Relaxed structures from a DFT study of N on As's site at the As core of the 30° Shockley partial in BAs (F-43m)

They can include metastable forms and reference structures, such as a clean host or a free molecule. Learned potentials proposed many of the starting structures, and made any amorphous part.

The defect in the dipole's cell (As287B288N, charge +2), relaxed in r2SCAN:
576
Lattice="18.0959 -16.6167 0.8433 17.1672 16.6167 -0.6945 0 0 13.5337" pbc="T T T"
As 10.552 7.948 -0.268
As 22.334 7.967 -0.15
B 12.527 8.633 -0.17
B 24.289 8.687 -0.214
B 14.56 3.085 -0.057
As 14.515 5.166 -0.115
As 20.402 5.189 -0.095
B 16.474 5.857 -0.094
B 22.346 5.894 -0.14
As 16.459 7.934 -0.108
B 18.416 8.62 -0.104
As 12.546 10.72 -0.15
As 18.423 10.694 -0.081
B 14.522 11.398 -0.09
B 20.374 11.378 -0.1
As 18.506 2.416 -0.02
B 20.445 3.115 -0.047
As 20.406 13.447 -0.042
As 14.577 13.476 -0.019
B 16.552 14.167 0.002
As 16.656 -0.352 0.089
B 12.764 0.283 0.079
B 18.589 0.342 0.068
B 22.654 -2.408 0.225
As 10.848 -0.453 0.154
B 10.618 -2.617 0.283
As 24.711 -5.855 0.38
B 9.044 -4.931 0.404
N 9.037 -3.26 0.388
As 26.689 -3.018 0.421
As 7.124 -5.86 0.496
B 26.683 -5.132 0.472
B 5.177 -2.493 0.604
As 5.232 -0.394 0.74
B 28.709 -2.374 0.771
B 3.352 0.346 0.825
As 34.78 -0.354 0.969
B 32.861 0.354 1.019
As 3.555 2.428 1.008
B 5.562 3.091 1.082
As 28.855 -0.294 1.156
As 5.601 5.178 1.159
B 29.115 3.192 1.296
As 29.137 5.245 1.324
B 7.582 5.85 1.321
B 25.254 5.925 1.44
As 25.24 7.978 1.446
B 9.566 8.659 1.39
As 9.646 2.356 1.5
As 27.182 2.525 1.487
As 11.561 5.165 1.494
As 23.323 5.202 1.538
As 13.514 7.943 1.537
As 21.434 2.424 1.645
B 11.601 3.083 1.566
B 23.361 3.133 1.581
As 17.465 5.174 1.607
B 13.524 5.861 1.557
B 19.414 5.865 1.596
As 19.396 7.934 1.583
B 15.479 8.628 1.579
B 21.344 8.625 1.553
As 15.494 10.706 1.604
As 21.342 10.685 1.572
B 17.457 11.392 1.62
As 8.13 -0.622 1.7
B 21.532 0.35 1.728
As 15.565 2.407 1.66
B 17.513 3.101 1.658
As 17.504 13.468 1.686
B 19.463 14.159 1.672
B 17.753 -13.474 1.845
B 8.23 -2.689 1.802
As 13.728 -0.368 1.801
As 19.597 -0.348 1.761
As 25.399 -0.294 1.751
B 9.903 0.307 1.809
B 15.664 0.335 1.769
As 15.796 -14.171 1.858
As 17.801 -11.401 1.91
B 19.764 -10.715 1.926
B 15.865 -7.944 1.948
As 15.846 -5.874 1.935
B 17.794 -5.185 1.924
As 11.827 -3.16 1.928
As 17.742 -3.112 1.873
B 13.778 -2.435 1.859
B 19.691 -2.421 1.871
B 13.915 -10.695 1.96
As 13.918 -8.631 1.979
As 19.781 -8.637 1.952
B 21.746 -7.952 1.994
B 10.004 -7.924 2.049
As 21.738 -5.872 1.976
B 11.941 -5.211 2
B 23.701 -5.174 2.038
As 23.667 -3.093 1.966
B 25.621 -2.358 2.022
As 25.695 -8.664 2.14
As 9.99 -5.843 2.051
As 27.678 -5.856 2.207
B 6.115 -5.256 2.204
As 6.2 -3.218 2.193
B 27.167 0.573 2.175
B 29.664 -5.194 2.373
B 6.369 0.268 2.401
As 29.709 -3.111 2.45
B 31.712 -2.439 2.522
As 2.391 -0.364 2.498
B 0.472 0.349 2.548
As 31.906 -0.353 2.694
B 30.026 0.353 2.779
As 6.571 2.357 2.764
As 30.082 2.458 2.931
B 28.162 5.946 3.028
B 8.581 3.022 3.095
B 26.21 3.292 3.138
As 8.578 5.133 3.058
As 26.206 5.299 3.13
As 10.553 7.95 3.116
B 10.553 5.849 3.151
B 22.343 5.876 3.242
As 22.321 7.94 3.232
B 12.526 8.636 3.215
B 24.266 8.633 3.169
As 12.543 10.724 3.237
As 12.615 2.399 3.306
As 24.326 2.461 3.277
B 14.568 3.1 3.329
B 20.448 3.107 3.334
As 14.521 5.175 3.268
As 20.401 5.178 3.287
B 16.478 5.863 3.29
As 16.463 7.939 3.274
B 18.42 8.626 3.278
As 18.431 10.7 3.301
B 14.52 11.4 3.298
B 20.387 11.385 3.279
As 20.447 13.456 3.32
B 18.607 0.34 3.445
B 24.363 0.37 3.39
As 18.51 2.413 3.361
As 14.57 13.478 3.373
B 16.544 14.168 3.392
As 18.708 -14.176 3.527
B 20.684 -13.481 3.548
B 16.738 -2.425 3.544
As 16.67 -0.352 3.465
As 22.476 -0.336 3.458
B 12.734 0.329 3.484
B 14.85 -13.463 3.574
As 14.882 -11.392 3.632
As 20.737 -11.406 3.619
B 16.832 -10.706 3.611
As 16.843 -8.633 3.636
B 18.798 -7.947 3.639
As 18.783 -5.873 3.626
B 14.862 -5.19 3.626
B 20.738 -5.186 3.647
As 14.79 -3.122 3.566
As 20.69 -3.112 3.588
B 10.924 -2.466 3.649
B 22.64 -2.407 3.611
As 10.804 -0.398 3.557
B 22.714 -10.73 3.679
As 10.992 -8.614 3.731
As 22.735 -8.643 3.701
B 12.942 -7.946 3.681
As 12.926 -5.887 3.673
As 9.025 -3.184 3.71
B 24.708 -7.954 3.798
As 24.714 -5.856 3.763
B 9.033 -5.235 3.79
As 26.704 -3.032 3.798
As 7.09 -5.928 3.876
B 26.69 -5.138 3.852
B 5.255 -2.482 3.962
B 27.228 0.568 4.002
B 28.738 -2.39 4.134
As 5.357 -0.399 4.094
B 3.425 0.337 4.176
As 34.755 -0.354 4.377
As 28.988 -0.316 4.419
B 32.83 0.354 4.431
As 3.567 2.424 4.381
B 5.566 3.093 4.45
As 5.603 5.18 4.533
B 29.133 3.203 4.643
As 27.213 2.518 4.719
As 29.142 5.253 4.694
B 7.584 5.851 4.702
B 9.566 8.661 4.775
As 9.623 2.354 4.89
As 11.557 5.165 4.88
As 23.318 5.198 4.931
B 13.524 5.861 4.941
B 25.25 5.919 4.855
As 13.515 7.943 4.92
As 25.238 7.967 4.851
B 21.342 8.62 4.936
As 25.524 -0.279 5.012
As 15.574 2.413 5.042
As 21.428 2.422 5.037
B 11.594 3.081 4.951
B 17.518 3.104 5.04
B 23.354 3.131 4.973
As 17.468 5.176 4.99
B 19.416 5.864 4.978
As 19.395 7.934 4.966
B 15.482 8.627 4.962
As 15.499 10.706 4.986
As 21.341 10.682 4.956
B 17.464 11.392 5.001
B 19.486 14.161 5.045
B 15.684 0.34 5.141
B 21.51 0.348 5.137
As 17.52 13.467 5.06
As 15.788 -14.17 5.25
B 17.748 -13.473 5.234
As 13.759 -0.36 5.168
As 19.583 -0.349 5.163
B 9.798 0.3 5.249
As 17.798 -11.399 5.296
B 13.918 -10.692 5.339
B 19.761 -10.712 5.311
As 19.781 -8.634 5.336
B 15.865 -7.942 5.331
As 15.846 -5.873 5.319
B 17.793 -5.185 5.308
As 11.911 -3.145 5.329
As 17.736 -3.113 5.255
As 23.679 -3.081 5.344
B 13.833 -2.434 5.265
B 19.684 -2.422 5.255
As 13.919 -8.631 5.361
B 21.747 -7.949 5.378
As 10.015 -5.926 5.449
As 21.741 -5.867 5.358
B 11.947 -5.211 5.372
B 23.708 -5.167 5.418
B 25.646 -2.345 5.385
As 25.696 -8.664 5.522
B 10.021 -7.972 5.451
B 8.044 -2.558 5.511
As 27.675 -5.853 5.594
B 6.117 -5.26 5.596
As 6.126 -3.212 5.642
B 29.658 -5.188 5.763
As 29.697 -3.1 5.846
B 6.239 0.335 5.849
B 31.695 -2.431 5.915
As 8.037 -0.559 5.908
As 2.426 -0.361 5.858
B 0.504 0.35 5.912
As 31.811 -0.338 6.11
B 29.857 0.388 6.202
As 6.533 2.396 6.163
As 30.031 2.475 6.322
As 8.574 5.139 6.444
B 28.174 5.916 6.419
B 8.569 3.032 6.483
B 26.27 3.12 6.512
As 26.241 5.204 6.509
B 10.552 5.852 6.535
As 10.554 7.95 6.499
B 22.336 5.876 6.627
As 22.317 7.939 6.617
B 12.528 8.635 6.596
B 24.258 8.64 6.554
As 12.548 10.722 6.617
B 24.511 0.38 6.739
As 12.627 2.404 6.686
As 18.505 2.414 6.747
As 24.348 2.441 6.653
B 14.576 3.105 6.711
B 20.442 3.109 6.72
As 14.525 5.179 6.652
As 20.396 5.179 6.672
B 16.481 5.865 6.673
As 16.464 7.94 6.659
B 18.42 8.625 6.663
As 18.429 10.699 6.686
B 14.525 11.399 6.677
B 20.382 11.383 6.666
As 14.583 13.477 6.748
As 20.417 13.455 6.724
As 22.555 -0.337 6.819
B 12.797 0.333 6.846
B 18.589 0.34 6.835
B 16.564 14.168 6.77
As 18.718 -14.175 6.906
B 20.691 -13.481 6.925
B 16.751 -2.425 6.939
As 10.905 -0.386 6.921
As 16.658 -0.352 6.856
B 14.826 -13.469 6.962
As 14.872 -11.395 7.018
As 20.74 -11.406 6.999
B 16.827 -10.709 6.996
As 16.84 -8.633 7.02
B 18.797 -7.947 7.023
As 18.784 -5.871 7.009
B 14.863 -5.19 7.012
B 20.741 -5.184 7.03
As 14.816 -3.12 6.965
As 20.693 -3.108 6.97
B 10.94 -2.47 7.024
B 22.651 -2.408 6.991
B 22.716 -10.731 7.06
As 10.996 -8.645 7.129
As 22.736 -8.643 7.083
B 12.941 -7.952 7.066
As 12.924 -5.888 7.057
As 24.711 -5.854 7.147
B 24.708 -7.953 7.181
B 9.052 -5.296 7.167
B 26.683 -5.131 7.238
As 9.055 -3.276 7.16
As 26.688 -3.017 7.188
As 7.091 -5.934 7.262
B 5.19 -2.472 7.373
B 28.709 -2.373 7.538
As 5.234 -0.371 7.506
B 3.35 0.352 7.592
As 34.784 -0.353 7.736
B 32.863 0.354 7.786
As 3.551 2.435 7.775
B 5.553 3.111 7.848
As 28.855 -0.293 7.923
As 5.597 5.19 7.925
B 29.114 3.195 8.067
As 29.136 5.248 8.098
B 7.581 5.854 8.088
B 25.252 5.916 8.211
As 25.238 7.965 8.217
B 9.567 8.66 8.157
As 9.648 2.364 8.267
As 27.181 2.526 8.256
B 11.606 3.09 8.332
B 23.36 3.128 8.349
As 11.563 5.17 8.262
As 23.32 5.196 8.306
B 13.527 5.865 8.324
As 13.516 7.946 8.305
B 15.482 8.63 8.346
B 21.343 8.622 8.321
As 21.345 10.685 8.34
As 15.57 2.412 8.429
As 21.432 2.421 8.413
B 17.516 3.103 8.427
As 17.467 5.176 8.375
B 19.415 5.864 8.364
As 19.396 7.935 8.351
As 15.497 10.709 8.372
B 17.462 11.394 8.388
As 8.097 -0.564 8.517
As 19.595 -0.349 8.53
As 25.398 -0.294 8.518
B 15.673 0.339 8.54
B 21.531 0.348 8.496
As 17.518 13.469 8.458
B 19.486 14.161 8.452
As 15.796 -14.17 8.625
B 17.753 -13.474 8.611
As 17.74 -3.113 8.645
B 19.689 -2.422 8.641
As 13.742 -0.362 8.573
B 9.905 0.312 8.579
As 17.801 -11.4 8.677
B 13.914 -10.695 8.728
B 19.763 -10.714 8.693
As 13.917 -8.632 8.748
As 19.781 -8.637 8.719
B 15.865 -7.944 8.717
As 15.848 -5.874 8.704
As 21.738 -5.872 8.742
B 17.795 -5.186 8.693
As 11.909 -3.145 8.719
As 23.665 -3.093 8.732
B 13.831 -2.435 8.655
B 10.021 -7.972 8.845
B 21.746 -7.953 8.761
B 11.945 -5.211 8.757
B 23.701 -5.174 8.804
B 25.62 -2.357 8.789
As 25.696 -8.662 8.907
As 10.013 -5.925 8.851
B 8.075 -2.564 8.882
B 27.167 0.573 8.943
As 27.679 -5.855 8.974
B 6.122 -5.253 8.979
As 6.143 -3.202 9.021
B 29.665 -5.193 9.14
As 29.711 -3.111 9.216
B 6.353 0.319 9.177
B 31.715 -2.439 9.288
As 2.397 -0.361 9.269
B 0.475 0.349 9.317
As 31.907 -0.352 9.461
B 30.027 0.353 9.547
As 6.556 2.385 9.533
As 30.082 2.458 9.699
As 8.578 5.137 9.825
B 28.162 5.946 9.815
B 8.575 3.026 9.861
B 26.21 3.292 9.909
As 26.206 5.299 9.903
B 10.552 5.85 9.919
As 10.553 7.951 9.884
B 24.266 8.632 9.938
As 24.326 2.461 10.046
As 14.52 5.175 10.036
B 22.343 5.876 10.01
As 16.464 7.939 10.043
As 22.321 7.939 10.001
B 12.526 8.636 9.982
B 18.421 8.626 10.047
As 12.544 10.724 10.004
As 12.614 2.398 10.073
As 18.51 2.413 10.13
B 14.567 3.099 10.097
B 20.448 3.107 10.103
As 20.401 5.178 10.055
B 16.478 5.863 10.058
As 18.432 10.701 10.069
B 14.52 11.4 10.064
B 20.389 11.386 10.051
As 14.571 13.478 10.139
As 20.458 13.458 10.122
As 16.672 -0.353 10.237
As 22.476 -0.336 10.226
B 18.608 0.34 10.215
B 24.363 0.37 10.158
B 16.546 14.168 10.159
As 18.708 -14.176 10.295
B 14.85 -13.463 10.342
B 20.683 -13.48 10.317
B 16.743 -2.425 10.33
As 10.803 -0.403 10.327
B 12.733 0.327 10.251
As 14.882 -11.392 10.401
As 20.737 -11.405 10.387
B 16.832 -10.707 10.379
B 22.713 -10.728 10.45
As 16.843 -8.633 10.404
B 18.798 -7.948 10.407
As 12.927 -5.886 10.44
As 18.783 -5.873 10.394
B 14.864 -5.191 10.396
B 20.739 -5.187 10.415
As 14.796 -3.123 10.361
As 20.691 -3.113 10.357
B 10.923 -2.471 10.411
B 22.64 -2.407 10.379
As 10.992 -8.615 10.529
As 22.735 -8.642 10.47
B 12.942 -7.945 10.451
As 24.714 -5.856 10.53
B 24.708 -7.953 10.565
As 7.09 -5.929 10.65
B 9.032 -5.236 10.553
B 26.69 -5.138 10.619
As 9.026 -3.184 10.626
As 26.704 -3.032 10.565
B 5.274 -2.48 10.779
B 27.228 0.568 10.77
B 28.738 -2.391 10.9
As 5.361 -0.397 10.868
B 3.428 0.336 10.95
As 34.756 -0.354 11.145
As 28.988 -0.317 11.186
B 32.83 0.353 11.198
As 3.567 2.424 11.151
B 5.565 3.094 11.226
As 5.603 5.18 11.307
B 29.134 3.2 11.414
As 27.213 2.517 11.487
As 29.143 5.248 11.469
B 7.584 5.85 11.47
B 9.565 8.66 11.543
As 11.553 5.158 11.647
B 25.252 5.928 11.625
As 25.24 7.98 11.624
As 9.613 2.343 11.655
B 11.584 3.071 11.717
B 23.355 3.135 11.741
As 23.32 5.204 11.7
B 13.52 5.856 11.708
B 19.414 5.864 11.746
As 13.513 7.939 11.688
As 19.395 7.933 11.734
B 15.479 8.625 11.729
B 21.342 8.621 11.704
As 21.338 10.68 11.726
As 25.525 -0.28 11.779
As 15.569 2.407 11.81
As 21.43 2.424 11.805
B 17.515 3.101 11.809
As 17.466 5.174 11.757
As 15.496 10.703 11.753
B 17.46 11.39 11.769
As 17.512 13.466 11.83
B 19.474 14.159 11.821
As 13.749 -0.37 11.939
As 19.585 -0.348 11.932
B 15.677 0.334 11.911
B 21.512 0.35 11.905
As 15.789 -14.171 12.017
B 17.749 -13.474 12.002
As 17.741 -3.113 12.029
B 19.688 -2.422 12.027
B 9.786 0.286 12.016
As 17.799 -11.4 12.063
B 13.918 -10.691 12.108
B 19.762 -10.713 12.079
As 13.92 -8.629 12.13
As 19.782 -8.635 12.104
B 15.866 -7.943 12.1
B 21.748 -7.95 12.146
As 15.846 -5.874 12.089
As 21.742 -5.867 12.126
B 11.943 -5.21 12.13
B 17.794 -5.186 12.077
As 11.838 -3.158 12.127
As 23.68 -3.081 12.111
B 13.792 -2.436 12.058
B 10.005 -7.924 12.248
As 9.995 -5.845 12.25
B 23.708 -5.167 12.186
B 25.647 -2.345 12.152
As 25.696 -8.664 12.29
As 27.675 -5.853 12.36
B 6.108 -5.263 12.37
B 29.658 -5.188 12.53
As 6.186 -3.227 12.466
As 29.696 -3.101 12.612
B 8.209 -2.697 12.608
As 2.423 -0.364 12.628
B 6.253 0.291 12.621
B 31.693 -2.432 12.68
As 8.063 -0.618 12.711
B 0.503 0.35 12.681
As 31.81 -0.339 12.876
As 6.543 2.371 12.929
B 29.857 0.386 12.969
As 30.033 2.47 13.089
As 8.573 5.134 13.211
B 28.171 5.924 13.186
B 8.569 3.026 13.25
B 26.271 3.123 13.278
As 26.241 5.208 13.276
B 10.55 5.848 13.302
As 24.349 2.443 13.42
B 24.512 0.382 13.506
As 12.602 2.373 13.452
As 22.557 -0.336 13.586
As 18.719 -14.176 13.674
B 14.826 -13.469 13.729
B 20.692 -13.484 13.695
As 14.801 -3.12 13.732
As 20.698 -3.107 13.738
B 16.744 -2.424 13.706
As 14.873 -11.395 13.785
As 20.741 -11.408 13.767
B 16.828 -10.709 13.763
B 22.717 -10.733 13.831
As 16.842 -8.635 13.787
B 12.939 -7.947 13.833
B 18.798 -7.948 13.791
As 12.917 -5.884 13.824
As 18.785 -5.872 13.776
B 14.858 -5.19 13.779
B 20.743 -5.184 13.798
As 10.991 -8.63 13.897
As 22.737 -8.645 13.853
B 24.708 -7.954 13.949
